| formula | space group | theory | volume per atom [Å3/atom] |
|---|---|---|---|
| N3 Ti4 Zn1 | #194 | r2SCAN | 11.2 |